First-principles data

Compound, Space group, Case, Theory, Result
Zr2CN, Pmmm, 3 + 3 superlattice, r2SCAN meta-GGA, average distance from C to its 6 nearest neighbors 2.321 angstrom
Cd2Ti4SiC, P2/c, 2 + 2 superlattice, r2SCAN meta-GGA, average distance from C to its 6 nearest neighbors 2.125 angstrom; average distance from Si to its 6 nearest neighbors 2.443 angstrom
CrHfCN, Pmma, 2 + 2 superlattice, GGA-PBEsol, average distance from C to its 6 nearest neighbors 2.170 angstrom